Computed values

DFT-r2SCAN gives W substituting for Hf (site 3 of 3) in Hf6VCN6 (I4/mmm) (16.7% W) a lattice constant a of 3.142 Å, a lattice constant c of 31.58 Å, a mean distance from the doped site to its 6 nearest neighbours of 2.219 Å and a change in volume per atom of -1.884 %.
DFT-r2SCAN predicts that tetragonal Cs2 F4 Hg1 (I4/mmm) has a formation energy of -2.42 eV per atom.
mBEEF predicts that the cubic Cu1 Mg1 Pd1 Zr1(110) surface (F-43m) (6.8 Å slab) (remark: doubtful) has a density of states within about 0.2 eV of the Fermi level of 0.582 states/eV per atom.
r²SCAN+rVV10 predicts that a neutral S vacancy (4-fold site) in monoclinic Al1 K1 S2 (C2) (32-atom supercell, referenced to the pure elements) has a formation energy of 3.86 eV.
rVV10 gives an atomically thin sheet of triclinic Ag1 B1 Se2 (P-1) (2L) a hole mass (harmonic mean over directions) of 1.624 m_e.
PET-OMat-S (machine-learned potential) gives a neutral Hf vacancy in cubic Fe2 Ge1 Hf1 (Fm-3m) (32-atom supercell, referenced to the pure elements) a formation energy of 3.46 eV.
DFT-HSE06 predicts that substitutional Nb on the Ta site in trirutile Ta2VO6 (1 in every 8 substituted) (remark: not the ground state) has a computed widest gap near the Fermi level of 1.326 eV, a computed gap between filled and empty levels of 1.326 eV, a net spin moment of the cell of 12 μB and a largest spin moment on one atom of 2.340 μB.
DFT-PBEsol predicts that monoclinic Au1 Cu2 In4 (C2/m) (remark: without LO-TO splitting) has a highest zone-center phonon frequency of 191 cm⁻¹.
DFT-r2SCAN gives a neutral Ga vacancy (next to 4 P) in monoclinic Al1 Ga5 N3 P3 (Cm) (supercell size: 36 atoms) a mean outward shift of the defect site's first shell of neighbours of -0.383 Å and a largest shift of a host atom of 0.816 Å.
DFT-r2SCAN gives substitutional Ta on the Sc site (next to 7 Ga) in orthorhombic Ga3 Pd1 Sc4 (Pmm2) (1 in every 16 substituted) a density of states within about 0.4 eV of the Fermi level of 0.700 states/eV per atom.
PET-MAD-S 1.6 (machine-learned potential) predicts that the tetragonal Ge1 Zr2(100) surface (P4/nmm) (9.8 Å slab) has a surface energy of 1.79 J/m².
DFT-PBEsol gives substitutional Pb on the Al site in tetragonal Al1 Mn1 (P4/mmm) (1 in every 16 substituted) a lattice constant a of 2.735 Å, a lattice constant c of 3.497 Å, a mean distance from the doped site to its 12 nearest neighbours of 2.724 Å and a change in volume per atom of 2.710 %.
PET-OMAD-S (machine-learned potential) gives a neutral native La interstitial in tetragonal Ag4 Ba3 La1 (P4/mmm) (32-atom supercell, referenced to the pure elements) a formation energy of 1.67 eV.
DFT-HSE06 predicts that a neutral Ti-on-Pd antisite in tetragonal Pd4 Ti1 (I4/m) (supercell size: 30 atoms) has a density of states within about 0.4 eV of the Fermi level of 0.583 states/eV per atom.
DFT-HSE06 predicts that a neutral Cl vacancy in Rb2ZrClBr5 (I4mm) (36-atom cell) has a computed widest gap near the Fermi level of 3.058 eV, a net spin moment of the cell of 1 μB and a largest spin moment on one atom of 0.601 μB.
DFT-PBEsol gives orthorhombic Al1 Cu1 Rh1 (Fmmm) a density of states within about 0.4 eV of the Fermi level of 0.393 states/eV per atom.